Relaxed structures from a DFT study of interstitial Na at the coherent twin boundary on (111) in BP (F-43m); a rotation twin

They can include metastable forms, forms that only their symmetry keeps from distorting, and reference structures, such as a clean host or a free molecule. Many lattices were held, and may come from another functional. Learned potentials proposed many of the starting structures, and made any amorphous part.

A periodic cell with the fault and a point defect at one site (168 B, 1 Na and 168 P atoms, charge +1), relaxed in r2SCAN:
337
Lattice="9.6139 -5.5506 0 0 11.1011 0 0 0 36.678" pbc="T T T"
Na 0 1.845 0.637
P 3.205 -0.002 1.948
P 6.398 0.01 1.949
P 4.823 2.778 1.948
P 8.008 2.758 1.948
P 0 5.549 1.948
P 6.41 5.55 1.948
P 3.217 5.559 1.948
P 1.607 8.309 1.948
P 4.792 8.329 1.948
P 7.933 -2.731 2.012
P 1.682 2.82 2.012
P 0.001 11.006 2.013
B 4.805 -0.925 2.608
B 7.998 -0.894 2.626
B 3.24 1.845 2.626
B 6.41 1.849 2.609
B 4.811 4.626 2.608
B 7.991 4.596 2.626
B 1.617 4.656 2.626
B 0.001 7.396 2.608
B 3.205 7.399 2.609
B 6.375 7.396 2.626
B 1.624 10.146 2.626
B 0.001 1.849 2.736
P 4.807 -0.924 4.575
P 8.009 -0.915 4.588
P 3.216 1.848 4.587
P 0.001 1.851 4.644
P 6.41 1.851 4.576
P 1.606 4.635 4.587
P 4.808 4.626 4.575
P 8.006 4.618 4.588
P 0.001 7.401 4.575
P 3.205 7.401 4.576
P 6.4 7.399 4.588
P 1.61 10.169 4.588
B 3.211 -1.853 5.235
B 6.408 -1.848 5.231
B 1.615 0.919 5.244
B 4.813 0.923 5.235
B 8.013 0.932 5.235
B 0.001 3.714 5.244
B 3.208 3.702 5.231
B 6.405 3.698 5.235
B 1.603 6.482 5.235
B 4.803 6.474 5.235
B 8.001 6.47 5.244
B 0.001 9.249 5.231
P 3.209 -1.85 7.195
P 6.41 -1.848 7.193
P 1.609 0.924 7.202
P 4.811 0.926 7.195
P 8.013 0.93 7.195
P 0.001 3.709 7.201
P 3.207 3.703 7.193
P 6.408 3.701 7.195
P 1.604 6.481 7.195
P 4.805 6.476 7.195
P 8.007 6.474 7.202
P 0.001 9.252 7.193
B 4.809 -2.774 7.847
B 8.012 -2.773 7.846
B 0.001 0.001 7.846
B 3.21 0 7.85
B 6.412 0.002 7.847
B 1.605 2.778 7.846
B 4.807 2.776 7.847
B 8.012 2.779 7.847
B 0.001 5.558 7.85
B 3.204 5.553 7.847
B 1.605 8.33 7.847
B 6.406 5.55 7.85
P 4.809 -2.773 9.831
P 8.013 -2.772 9.831
P 0.002 0.002 9.831
P 3.208 0.002 9.832
P 6.411 0.003 9.831
P 1.604 2.778 9.831
P 4.808 2.777 9.831
P 8.012 2.779 9.831
P 0.001 5.556 9.832
P 3.205 5.554 9.831
P 6.409 5.552 9.833
P 1.604 8.33 9.831
B 8.012 -4.623 10.486
B 3.207 -1.848 10.487
B 6.411 -1.847 10.486
B 1.604 0.928 10.485
B 4.809 0.928 10.487
B 8.012 0.929 10.487
B 0.001 3.704 10.485
B 3.206 3.704 10.486
B 6.41 3.703 10.487
B 1.604 6.48 10.487
B 4.807 6.479 10.487
B 0.001 9.254 10.486
P 8.013 -4.623 12.444
P 3.206 -1.848 12.445
P 6.411 -1.848 12.444
P 1.604 0.928 12.444
P 4.809 0.928 12.445
P 8.013 0.928 12.444
P 0.002 3.703 12.444
P 3.206 3.703 12.444
P 6.41 3.703 12.445
P 1.604 6.479 12.444
P 4.808 6.478 12.445
P 0.002 9.254 12.444
B 6.41 -3.698 13.094
B 1.604 -0.922 13.094
B 4.808 -0.923 13.095
B 8.013 -0.922 13.094
B 0.001 1.853 13.094
B 3.206 1.853 13.094
B 6.41 1.853 13.095
B 1.603 4.628 13.094
B 4.808 4.628 13.095
B 8.013 4.628 13.094
B 0.001 7.404 13.094
B 3.206 7.403 13.095
P 6.41 -3.698 15.055
P 1.604 -0.923 15.055
P 4.808 -0.923 15.055
P 8.013 -0.923 15.054
P 0.001 1.852 15.054
P 3.206 1.852 15.055
P 6.411 1.852 15.055
P 1.603 4.627 15.054
P 4.808 4.627 15.055
P 8.013 4.628 15.055
P 0.001 7.403 15.055
P 3.206 7.403 15.055
B 4.808 -2.774 15.706
B 8.012 -2.773 15.705
B 0.001 0.002 15.705
B 3.206 0.002 15.706
B 6.41 0.002 15.705
B 1.603 2.777 15.705
B 4.808 2.777 15.706
B 8.013 2.777 15.706
B 0.001 5.552 15.705
B 3.205 5.552 15.706
B 6.41 5.552 15.705
B 1.603 8.328 15.706
P 4.808 -2.774 17.666
P 8.012 -2.774 17.665
P 0.001 0.001 17.666
P 3.206 0.001 17.666
P 6.41 0.001 17.665
P 1.603 2.776 17.666
P 4.808 2.777 17.666
P 8.013 2.777 17.666
P 0.001 5.552 17.665
P 3.206 5.552 17.666
P 6.41 5.552 17.665
P 1.603 8.327 17.666
B 8.012 -4.624 18.317
B 3.205 -1.849 18.317
B 6.41 -1.849 18.317
B 1.603 0.926 18.317
B 4.808 0.926 18.317
B 8.012 0.926 18.317
B 0.001 3.701 18.317
B 3.205 3.701 18.317
B 6.41 3.701 18.317
B 1.603 6.476 18.317
B 4.808 6.477 18.317
B 0.001 9.252 18.317
P 8.012 -4.625 20.277
P 3.205 -1.85 20.277
P 6.41 -1.849 20.277
P 1.603 0.926 20.277
P 4.808 0.926 20.277
P 8.012 0.926 20.277
P 0 3.701 20.277
P 3.205 3.701 20.277
P 6.41 3.701 20.277
P 1.603 6.476 20.277
P 4.808 6.476 20.277
P 0.001 9.252 20.277
B 6.41 -3.7 20.928
B 1.603 -0.925 20.928
B 4.807 -0.925 20.928
B 8.012 -0.925 20.928
B 0 1.851 20.928
B 3.205 1.851 20.928
B 6.41 1.851 20.928
B 1.603 4.626 20.928
B 4.807 4.626 20.928
B 8.012 4.626 20.928
B 0 7.401 20.928
B 3.205 7.401 20.928
P 6.409 -3.7 22.888
P 1.603 -0.925 22.888
P 4.807 -0.925 22.888
P 8.012 -0.925 22.888
P 0 1.851 22.888
P 3.205 1.851 22.888
P 6.41 1.851 22.888
P 1.603 4.626 22.888
P 4.807 4.626 22.888
P 8.012 4.626 22.888
P 0 7.401 22.888
P 3.205 7.401 22.888
B 4.807 -2.775 23.54
B 8.012 -2.775 23.54
B 0 0 23.54
B 3.205 0 23.54
B 6.409 0 23.54
B 1.603 2.775 23.54
B 4.807 2.776 23.54
B 8.012 2.775 23.54
B 0 5.55 23.539
B 3.205 5.551 23.54
B 6.41 5.551 23.54
B 1.602 8.326 23.54
P 4.807 -2.775 25.498
P 8.012 -2.775 25.498
P 0 0 25.498
P 3.204 0 25.498
P 6.409 0 25.498
P 1.602 2.775 25.498
P 4.807 2.776 25.498
P 8.012 2.775 25.498
P 0 5.55 25.498
P 3.205 5.551 25.498
P 6.409 5.551 25.498
P 1.602 8.326 25.498
B 8.012 -4.625 26.152
B 3.204 -1.85 26.151
B 6.409 -1.85 26.152
B 1.602 0.925 26.152
B 4.807 0.925 26.151
B 8.011 0.925 26.151
B 0 3.7 26.152
B 3.205 3.7 26.152
B 6.409 3.7 26.151
B 1.602 6.475 26.151
B 4.807 6.476 26.151
B 0 9.251 26.152
P 8.011 -4.626 28.135
P 6.408 -1.851 28.135
P 1.601 0.924 28.135
P 4.806 0.925 28.134
P 8.011 0.923 28.134
P -0.001 3.699 28.135
P 3.204 3.7 28.135
P 6.409 3.7 28.134
P 1.602 6.474 28.134
P 4.807 6.475 28.134
P -0.001 9.25 28.135
P 3.203 9.25 28.134
B 8.011 -2.776 28.794
B 3.203 0 28.792
B 6.408 0 28.792
B 1.602 2.774 28.794
B 4.808 2.775 28.792
B 8.011 2.773 28.792
B 0 5.549 28.791
B 3.205 5.55 28.792
B 6.41 5.55 28.792
B 1.602 8.324 28.792
B 4.805 8.326 28.792
B -0.001 11.1 28.794
P 3.203 -0.001 30.747
P 6.405 0 30.748
P 9.613 -0.003 30.747
P 4.809 2.775 30.748
P 8.011 2.77 30.747
P 6.409 5.549 30.747
P 3.207 5.551 30.748
P 1.602 8.321 30.747
P 4.803 8.326 30.748
P 8.009 -2.776 30.75
P 1.603 2.775 30.751
P -0.001 11.098 30.751
B 4.803 -0.925 31.401
B 8.007 -0.924 31.399
B -0.001 1.849 31.406
B 6.409 1.848 31.405
B 3.208 1.851 31.399
B 1.606 4.626 31.399
B 4.81 4.626 31.401
B 8.011 4.619 31.399
B -0.001 7.395 31.401
B 3.204 7.399 31.405
B 6.404 7.401 31.399
B 1.602 10.169 31.399
P 4.8 -0.924 33.36
P 8.002 -0.92 33.356
P -0.001 1.847 33.368
P 6.408 1.847 33.367
P 3.215 1.851 33.356
P 1.611 4.63 33.356
P 4.813 4.626 33.36
P 8.009 4.612 33.356
P -0.001 7.39 33.36
P 3.204 7.398 33.367
P 6.398 7.402 33.356
P 1.604 10.162 33.356
B 6.398 -1.847 34.011
B 1.616 0.915 33.991
B 4.809 0.923 34.026
B 8.009 0.924 34.026
B -0.001 3.713 33.992
B 3.215 3.704 34.011
B 6.408 3.695 34.026
B 1.604 6.475 34.025
B 4.804 6.473 34.026
B 7.998 6.465 33.991
B 0 9.236 34.011
B 3.205 9.246 34.026
P 1.68 0.877 35.93
P 0 3.786 35.931
P 7.934 6.428 35.93
P 6.352 -1.82 35.971
P 4.815 0.928 35.993
P 8.002 0.926 35.992
P 3.261 3.73 35.971
P 6.41 3.687 35.992
P 1.612 6.477 35.992
P 4.799 6.479 35.992
P 0 9.182 35.97
P 3.203 9.238 35.992
B 7.906 -2.717 36.611
B 1.708 2.833 36.611
B 0 10.975 36.611
B 3.237 -0.021 36.655
B 6.405 0.01 36.658
B 4.821 2.771 36.658
B 8.003 2.762 36.657
B 6.377 5.529 36.655
B 0 5.585 36.655
B 3.21 5.561 36.658
B 1.611 8.312 36.657
B 4.794 8.321 36.657

A periodic cell with the fault and a point defect at one site (168 B, 1 Na and 168 P atoms, charge +1), relaxed in r2SCAN:
337
Lattice="9.6139 -5.5506 0 0 11.1011 0 0 0 36.678" pbc="T T T"
P 4.809 -2.776 1.924
P 8.014 -2.776 1.926
P 0.004 -0.002 1.926
P 3.207 -0.001 1.922
P 6.411 -0.001 1.924
P 1.606 2.774 1.925
P 4.812 2.775 1.924
P 8.015 2.771 1.924
P 0.004 5.547 1.922
P 6.414 5.55 1.922
P 3.21 5.55 1.924
P 1.606 8.322 1.924
B 6.411 -3.701 2.577
B 4.807 -0.925 2.576
B 8.013 -0.925 2.577
B 0.004 1.849 2.581
B 3.21 1.85 2.577
B 6.413 1.849 2.58
B 1.608 4.625 2.577
B 4.814 4.626 2.576
B 8.015 4.621 2.577
B 0.004 7.395 2.576
B 3.208 7.399 2.58
B 1.606 10.172 2.577
P 6.406 -3.7 4.536
P 4.804 -0.924 4.535
P 8.009 -0.923 4.536
P 0.003 1.848 4.543
P 6.412 1.848 4.541
P 3.215 1.851 4.536
P 1.611 4.628 4.536
P 4.817 4.627 4.535
P 8.014 4.616 4.536
P 0.003 7.391 4.535
P 3.208 7.399 4.541
P 1.606 10.166 4.536
B 6.403 -1.847 5.186
B 1.612 0.919 5.18
B 4.811 0.924 5.199
B 8.013 0.923 5.199
B 0.003 3.706 5.181
B 3.218 3.704 5.186
B 6.413 3.697 5.199
B 1.607 6.474 5.199
B 4.809 6.475 5.199
B 8.009 6.47 5.18
B 0.003 9.237 5.185
B 3.208 9.247 5.199
P 6.368 -1.827 7.142
P 1.653 0.895 7.13
P 3.252 3.723 7.142
P 0.003 3.752 7.13
P 7.967 6.445 7.129
P 0.003 9.197 7.142
P 4.814 0.928 7.163
P 8.008 0.923 7.163
P 6.415 3.691 7.163
P 1.612 6.474 7.163
P 4.806 6.478 7.163
P 3.205 9.242 7.163
B 7.929 -2.728 7.79
B 3.229 -0.015 7.827
B 6.406 0.007 7.827
B 1.691 2.821 7.79
B 4.821 2.774 7.827
B 8.01 2.763 7.827
B 6.391 5.536 7.827
B 0.003 5.572 7.827
B 3.213 5.557 7.827
B 1.61 8.314 7.827
B 4.799 8.324 7.827
B 0.003 10.999 7.789
Na 0.002 1.845 8.76
P 3.216 -0.008 9.815
P 6.399 0.013 9.817
P 4.829 2.776 9.817
P 8.007 2.754 9.817
P 6.403 5.543 9.815
P 0.003 5.559 9.815
P 3.22 5.563 9.817
P 1.612 8.304 9.817
P 4.79 8.327 9.817
P 7.899 -2.711 9.877
P 1.719 2.838 9.876
P 0.003 10.965 9.877
B 6.342 -1.812 10.516
B 1.625 0.91 10.491
B 4.806 0.932 10.483
B 8.007 0.915 10.483
B 0.002 3.722 10.491
B 3.276 3.738 10.516
B 6.421 3.696 10.483
B 1.611 6.466 10.483
B 4.812 6.482 10.483
B 7.993 6.461 10.491
B 0.002 9.168 10.516
B 3.197 9.247 10.483
P 1.609 0.921 12.45
P 4.809 0.926 12.445
P 8.012 0.921 12.445
P 0.002 3.703 12.45
P 6.414 3.698 12.445
P 1.607 6.472 12.445
P 4.81 6.476 12.445
P 8.01 6.471 12.45
P 3.204 9.248 12.445
P 6.395 -1.842 12.467
P 3.224 3.708 12.467
P 0.002 9.229 12.467
B 6.407 -3.7 13.1
B 4.798 -0.92 13.109
B 8.009 -0.925 13.1
B 0.002 1.848 13.092
B 6.411 1.848 13.098
B 3.211 1.851 13.1
B 1.609 4.626 13.1
B 4.82 4.63 13.109
B 8.014 4.619 13.1
B 0.002 7.386 13.109
B 3.207 7.399 13.098
B 1.604 10.169 13.1
P 6.41 -3.701 15.063
P 4.804 -0.923 15.067
P 8.012 -0.926 15.063
P 0.002 1.849 15.058
P 3.207 1.85 15.063
P 6.411 1.849 15.061
P 1.605 4.624 15.063
P 4.814 4.627 15.067
P 8.014 4.623 15.063
P 0.002 7.393 15.067
P 3.206 7.399 15.061
P 1.604 10.174 15.063
B 4.807 -2.776 15.713
B 8.013 -2.776 15.711
B 0.002 -0.001 15.711
B 3.204 0 15.716
B 6.409 0 15.713
B 1.604 2.774 15.711
B 4.81 2.775 15.713
B 8.013 2.772 15.713
B 0.002 5.546 15.716
B 3.208 5.55 15.713
B 6.413 5.551 15.716
B 1.604 8.323 15.713
P 4.808 -2.776 17.675
P 8.013 -2.776 17.675
P 0.001 0 17.674
P 3.204 0 17.677
P 6.41 -0.001 17.675
P 1.603 2.774 17.674
P 4.809 2.775 17.675
P 8.013 2.774 17.675
P 0.001 5.548 17.677
P 3.206 5.55 17.675
P 6.412 5.55 17.677
P 1.604 8.325 17.675
B 8.013 -4.626 18.327
B 3.205 -1.851 18.326
B 6.41 -1.851 18.325
B 1.603 0.925 18.327
B 4.808 0.925 18.326
B 8.013 0.924 18.326
B 0.001 3.699 18.327
B 3.206 3.7 18.325
B 6.411 3.7 18.326
B 1.604 6.475 18.326
B 4.808 6.475 18.326
B 0.001 9.25 18.325
P 8.013 -4.626 20.288
P 3.205 -1.851 20.288
P 6.41 -1.851 20.287
P 1.603 0.925 20.288
P 4.807 0.925 20.288
P 8.012 0.924 20.288
P 0.001 3.699 20.288
P 3.205 3.7 20.287
P 6.41 3.7 20.288
P 1.603 6.475 20.288
P 4.808 6.475 20.288
P 0.001 9.25 20.287
B 6.41 -3.701 20.939
B 1.603 -0.926 20.939
B 4.807 -0.926 20.938
B 8.012 -0.926 20.939
B 0.001 1.85 20.94
B 3.205 1.85 20.939
B 6.41 1.85 20.939
B 1.603 4.625 20.939
B 4.808 4.625 20.938
B 8.012 4.625 20.939
B 0.001 7.4 20.938
B 3.205 7.4 20.939
P 6.41 -3.701 22.9
P 1.603 -0.926 22.9
P 4.807 -0.926 22.899
P 8.012 -0.926 22.9
P 0.001 1.85 22.9
P 3.205 1.85 22.9
P 6.41 1.85 22.9
P 1.603 4.625 22.9
P 4.807 4.625 22.899
P 8.012 4.625 22.9
P 0 7.4 22.899
P 3.205 7.4 22.9
B 4.807 -2.776 23.551
B 8.012 -2.776 23.551
B 0 -0.001 23.551
B 3.205 -0.001 23.551
B 6.41 -0.001 23.551
B 1.603 2.775 23.551
B 4.807 2.775 23.551
B 8.012 2.775 23.551
B 0 5.55 23.551
B 6.41 5.55 23.551
B 3.205 5.55 23.551
B 1.603 8.325 23.551
P 4.808 -2.776 25.511
P 8.012 -2.776 25.511
P 0.001 -0.001 25.511
P 3.206 0 25.511
P 6.41 -0.001 25.511
P 1.603 2.775 25.511
P 4.808 2.775 25.511
P 8.013 2.775 25.511
P 0.001 5.55 25.511
P 3.206 5.55 25.511
P 6.41 5.55 25.511
P 1.603 8.325 25.511
B 8.012 -4.626 26.164
B 3.205 -1.851 26.164
B 6.41 -1.851 26.164
B 1.603 0.925 26.164
B 4.808 0.925 26.164
B 8.012 0.925 26.164
B 0.001 3.7 26.164
B 3.206 3.7 26.164
B 6.41 3.7 26.164
B 1.603 6.475 26.164
B 4.808 6.475 26.164
B 0.001 9.25 26.164
P 8.013 -4.626 28.148
P 3.206 -1.851 28.148
P 6.411 -1.851 28.148
P 1.604 0.924 28.148
P 4.808 0.924 28.148
P 8.013 0.924 28.148
P 0.001 3.7 28.148
P 3.206 3.7 28.148
P 6.411 3.7 28.148
P 1.604 6.475 28.148
P 4.808 6.475 28.148
P 0.002 9.25 28.148
B 4.809 -2.776 28.805
B 8.013 -2.776 28.805
B 0.002 -0.001 28.805
B 3.206 -0.001 28.805
B 6.411 -0.001 28.805
B 1.604 2.775 28.805
B 4.809 2.775 28.805
B 8.013 2.775 28.805
B 0.002 5.55 28.805
B 3.206 5.55 28.805
B 6.411 5.55 28.805
B 1.604 8.325 28.805
P 4.809 -2.776 30.763
P 8.014 -2.776 30.763
P 0.002 -0.001 30.763
P 3.207 -0.001 30.763
P 6.412 -0.001 30.763
P 1.605 2.775 30.763
P 4.809 2.775 30.763
P 8.014 2.775 30.763
P 0.002 5.55 30.763
P 3.207 5.55 30.763
P 6.412 5.55 30.763
P 1.605 8.325 30.763
B 6.412 -3.701 31.415
B 1.605 -0.926 31.415
B 4.81 -0.926 31.415
B 8.014 -0.926 31.415
B 0.003 1.849 31.415
B 3.207 1.849 31.415
B 6.412 1.849 31.415
B 1.605 4.625 31.415
B 4.809 4.625 31.415
B 8.014 4.625 31.415
B 0.003 7.4 31.415
B 3.207 7.4 31.415
P 6.412 -3.701 33.375
P 1.605 -0.926 33.375
P 4.81 -0.926 33.376
P 8.015 -0.926 33.375
P 0.003 1.849 33.375
P 3.207 1.85 33.375
P 6.412 1.849 33.375
P 1.605 4.625 33.375
P 4.81 4.625 33.376
P 8.015 4.625 33.375
P 0.003 7.4 33.376
P 3.208 7.4 33.375
B 8.015 -4.626 34.028
B 3.208 -1.851 34.028
B 6.413 -1.851 34.029
B 1.605 0.924 34.028
B 4.81 0.924 34.028
B 8.015 0.924 34.028
B 0.003 3.699 34.028
B 3.208 3.7 34.029
B 6.413 3.7 34.028
B 1.606 6.475 34.028
B 4.81 6.475 34.028
B 0.003 9.25 34.029
P 8.015 -4.626 35.988
P 3.208 -1.851 35.988
P 6.412 -1.851 35.989
P 1.605 0.924 35.988
P 4.81 0.924 35.988
P 8.015 0.924 35.988
P 0.003 3.699 35.988
P 3.208 3.7 35.989
P 6.413 3.699 35.988
P 1.606 6.474 35.988
P 4.811 6.475 35.988
P 0.003 9.25 35.989
B 4.81 -2.776 36.642
B 8.015 -2.776 36.643
B 0.004 -0.001 36.643
B 3.208 -0.001 36.641
B 6.412 -0.001 36.642
B 1.606 2.774 36.643
B 4.811 2.775 36.642
B 8.015 2.773 36.642
B 0.004 5.549 36.641
B 3.209 5.55 36.642
B 6.414 5.55 36.641
B 1.606 8.324 36.642

A periodic cell with the fault and a point defect at one site (168 B, 1 Na and 168 P atoms, charge +1), relaxed in r2SCAN:
337
Lattice="9.6139 -5.5506 0 0 11.1011 0 0 0 36.678" pbc="T T T"
Na 1.601 0.924 1.274
P 7.997 -2.767 1.947
P 6.439 -0.004 1.945
P 9.603 0.026 1.945
P 4.823 2.784 1.947
P 7.995 2.752 1.946
P 6.381 5.546 1.945
P 3.216 5.577 1.945
P 1.603 8.308 1.947
P 4.825 8.302 1.945
P 3.366 -0.093 2.012
P 1.604 2.959 2.012
P 9.454 5.457 2.012
B 9.565 -3.672 2.647
B 4.906 -0.982 2.647
B 8.025 -0.921 2.609
B 6.407 1.837 2.61
B 3.255 1.878 2.647
B 9.605 1.859 2.61
B 4.795 4.629 2.609
B 7.914 4.568 2.647
B 1.603 4.738 2.647
B 3.216 7.409 2.61
B 6.413 7.387 2.61
B 1.603 10.119 2.647
P 9.606 -3.696 4.593
P 4.828 -0.937 4.601
P 8.015 -0.924 4.576
P 6.41 1.846 4.576
P 3.215 1.855 4.593
P 9.611 1.851 4.576
P 1.603 4.648 4.601
P 4.805 4.627 4.576
P 7.992 4.613 4.601
P 3.208 7.402 4.576
P 6.41 7.396 4.576
P 1.603 10.165 4.593
B 3.213 -1.855 5.237
B 6.423 -1.859 5.242
B 1.603 0.925 5.225
B 4.815 0.92 5.237
B 8.012 0.924 5.23
B 0.001 3.708 5.237
B 3.206 3.708 5.237
B 6.397 3.692 5.242
B 9.608 3.696 5.237
B 1.603 6.49 5.242
B 4.808 6.475 5.23
B 8.006 6.471 5.237
P 3.208 -1.853 7.196
P 6.415 -1.855 7.199
P 1.602 0.924 7.19
P 4.81 0.922 7.196
P 8.012 0.924 7.192
P 0 3.703 7.196
P 3.204 3.703 7.196
P 6.403 3.696 7.199
P 9.611 3.698 7.196
P 1.602 6.482 7.199
P 4.807 6.475 7.192
P 8.009 6.473 7.196
B 4.81 -2.778 7.847
B 8.015 -2.778 7.849
B 3.206 -0.001 7.844
B 6.412 -0.003 7.847
B 1.603 2.775 7.844
B 4.804 2.773 7.849
B 8.009 2.773 7.847
B 6.407 5.548 7.847
B 0 5.553 7.847
B 3.204 5.553 7.847
B 1.602 8.328 7.849
B -0.001 11.1 7.844
P 8.012 -2.777 9.832
P 3.204 -0.002 9.829
P 6.409 -0.002 9.831
P 1.602 2.774 9.829
P 4.805 2.773 9.832
P 8.01 2.773 9.831
P 6.408 5.549 9.831
P -0.001 5.55 9.831
P 3.204 5.55 9.831
P 1.602 8.326 9.832
P 4.807 8.324 9.831
P -0.001 11.1 9.829
B 6.409 -1.852 10.486
B 1.602 0.924 10.483
B 4.806 0.923 10.485
B 8.011 0.924 10.486
B 0 3.699 10.485
B 3.203 3.699 10.485
B 6.408 3.698 10.486
B 9.612 3.699 10.485
B 1.602 6.475 10.486
B 4.806 6.474 10.486
B 8.011 6.473 10.485
B 3.205 9.25 10.485
P 3.204 -1.851 12.443
P 6.409 -1.851 12.444
P 1.602 0.924 12.442
P 4.806 0.923 12.443
P 8.011 0.924 12.443
P 0 3.7 12.443
P 3.203 3.7 12.443
P 6.408 3.699 12.443
P 9.613 3.7 12.443
P 1.602 6.475 12.443
P 4.806 6.475 12.444
P 8.011 6.474 12.443
B 4.806 -0.926 13.094
B 8.011 -0.926 13.093
B -0.001 1.849 13.092
B 3.204 1.849 13.093
B 6.408 1.849 13.093
B 1.602 4.625 13.094
B 4.806 4.624 13.093
B 8.011 4.624 13.094
B -0.001 7.4 13.093
B 3.204 7.4 13.093
B 6.409 7.4 13.093
B 1.601 10.175 13.092
P 1.601 -0.925 15.053
P 4.806 -0.926 15.054
P 8.011 -0.926 15.053
P -0.001 1.85 15.053
P 3.203 1.85 15.053
P 6.408 1.849 15.053
P 1.601 4.625 15.054
P 4.806 4.625 15.053
P 8.01 4.625 15.054
P -0.001 7.4 15.053
P 3.204 7.4 15.053
P 6.408 7.4 15.053
B 8.011 -2.776 15.704
B 3.203 -0.001 15.704
B 6.408 -0.001 15.704
B 9.613 -0.001 15.704
B 1.601 2.775 15.704
B 4.806 2.774 15.704
B 8.01 2.774 15.704
B 3.204 5.55 15.704
B 6.408 5.55 15.704
B 9.613 5.55 15.704
B 1.601 8.325 15.704
B 4.806 8.325 15.704
P 8.011 -2.776 17.664
P -0.001 0 17.664
P 3.203 0 17.664
P 6.409 0 17.664
P 1.601 2.774 17.664
P 4.806 2.775 17.664
P 8.011 2.775 17.664
P -0.001 5.55 17.664
P 3.204 5.55 17.664
P 6.408 5.55 17.664
P 1.601 8.326 17.664
P 4.806 8.325 17.664
B 3.204 -1.85 18.315
B 6.408 -1.851 18.315
B 1.601 0.925 18.315
B 4.806 0.924 18.315
B 8.011 0.925 18.316
B -0.001 3.7 18.315
B 3.204 3.7 18.315
B 6.408 3.7 18.315
B 9.613 3.7 18.315
B 1.601 6.475 18.315
B 4.806 6.475 18.315
B 8.01 6.475 18.315
P 8.011 -4.626 20.274
P 3.204 -1.85 20.275
P 6.408 -1.85 20.274
P 1.601 0.925 20.275
P 4.806 0.925 20.275
P 8.011 0.925 20.275
P -0.001 3.7 20.274
P 3.204 3.7 20.274
P 6.408 3.7 20.274
P 1.602 6.475 20.274
P 4.806 6.475 20.275
P -0.001 9.251 20.274
B 6.408 -3.701 20.926
B 9.613 -3.701 20.926
B 1.601 -0.925 20.926
B 4.806 -0.925 20.926
B 8.011 -0.926 20.926
B 3.204 1.85 20.926
B 6.408 1.85 20.926
B 1.601 4.625 20.926
B 4.806 4.625 20.926
B 8.011 4.625 20.926
B -0.001 7.401 20.926
B 3.203 7.401 20.926
P 6.409 -3.7 22.885
P 1.602 -0.925 22.886
P 4.807 -0.925 22.886
P 8.011 -0.925 22.885
P -0.001 1.85 22.885
P 3.204 1.85 22.886
P 6.409 1.851 22.885
P 1.602 4.625 22.885
P 4.806 4.625 22.885
P 8.011 4.626 22.885
P 0 7.401 22.885
P 3.204 7.401 22.885
B 4.806 -2.775 23.537
B 8.011 -2.775 23.537
B -0.001 0 23.537
B 3.204 0 23.537
B 6.409 0 23.537
B 1.602 2.775 23.537
B 4.806 2.775 23.538
B 8.011 2.776 23.537
B -0.001 5.551 23.537
B 3.204 5.551 23.537
B 6.408 5.551 23.537
B 1.602 8.326 23.538
P 4.807 -2.774 25.495
P 8.011 -2.774 25.495
P 0 0.001 25.495
P 3.205 0.001 25.495
P 6.409 0.001 25.495
P 1.602 2.776 25.495
P 4.807 2.776 25.496
P 8.012 2.776 25.495
P 0 5.551 25.495
P 3.204 5.551 25.495
P 6.409 5.552 25.495
P 1.602 8.326 25.496
B 8.011 -4.624 26.148
B 3.204 -1.85 26.149
B 6.408 -1.849 26.148
B 1.602 0.926 26.149
B 4.807 0.926 26.149
B 8.011 0.926 26.149
B 0 3.702 26.149
B 3.204 3.701 26.149
B 6.41 3.702 26.148
B 1.602 6.476 26.149
B 4.807 6.477 26.149
B 0 9.252 26.149
P 8.011 -4.623 28.131
P 3.205 -1.85 28.131
P 6.408 -1.847 28.13
P 1.603 0.927 28.132
P 4.808 0.928 28.131
P 8.012 0.927 28.133
P -0.001 3.703 28.131
P 3.206 3.703 28.131
P 6.411 3.703 28.131
P 1.603 6.475 28.131
P 4.807 6.478 28.133
P 0 9.252 28.131
B 4.807 -2.773 28.791
B 8.009 -2.772 28.787
B -0.001 0.001 28.789
B 3.206 0.001 28.789
B 6.409 0.002 28.791
B 1.603 2.778 28.789
B 4.81 2.779 28.787
B 8.013 2.777 28.791
B 0 5.552 28.791
B 3.205 5.552 28.791
B 6.41 5.553 28.791
B 1.603 8.324 28.787
P 9.612 -5.55 30.744
P 4.806 -2.774 30.748
P 8.006 -2.77 30.74
P 3.208 0 30.745
P 6.41 0.003 30.748
P 1.603 2.78 30.744
P 4.814 2.781 30.741
P 8.013 2.777 30.748
P 0 5.552 30.748
P 3.206 5.552 30.748
P 6.41 5.554 30.748
P 1.603 8.32 30.741
B 6.408 -3.697 31.402
B 9.607 -3.694 31.385
B 4.809 -0.924 31.404
B 8.01 -0.922 31.402
B 3.214 1.857 31.386
B 6.412 1.853 31.402
B 1.603 4.629 31.403
B 4.81 4.629 31.402
B 8.011 4.627 31.403
B 0 7.4 31.402
B 3.206 7.401 31.402
B 1.603 10.169 31.385
P 9.596 -3.688 33.336
P 3.224 1.862 33.337
P 1.603 10.156 33.337
P 6.406 -3.697 33.363
P 4.811 -0.925 33.365
P 8.009 -0.921 33.363
P 6.414 1.854 33.363
P 1.603 4.63 33.365
P 4.811 4.63 33.363
P 8.01 4.625 33.365
P 0.001 7.398 33.363
P 3.206 7.398 33.363
B 1.603 0.926 33.901
B 6.412 -1.849 34.026
B 9.611 -1.843 34.016
B 4.815 0.927 34.016
B 8.012 0.927 34.026
B 3.209 3.707 34.016
B 6.409 3.701 34.026
B 9.612 3.696 34.016
B 1.603 6.479 34.026
B 4.808 6.477 34.026
B 8.006 6.478 34.015
B 3.209 9.247 34.016
P 1.603 0.926 35.79
P 6.415 -1.852 35.992
P 9.604 -1.83 35.979
P 4.83 0.926 35.98
P 8.013 0.926 35.992
P 3.217 3.72 35.979
P 6.406 3.699 35.992
P 9.604 3.681 35.979
P 1.603 6.482 35.992
P 4.808 6.476 35.992
P 7.99 6.477 35.979
P 3.217 9.233 35.98
B 3.26 -0.031 36.607
B 1.604 2.839 36.607
B 9.56 5.519 36.606
B 4.818 -2.781 36.654
B 8.017 -2.777 36.654
B 6.421 -0.005 36.654
B 4.804 2.774 36.654
B 8.002 2.769 36.654
B 6.4 5.546 36.654
B 0.001 5.563 36.654
B 3.206 5.564 36.654
B 1.604 8.331 36.655
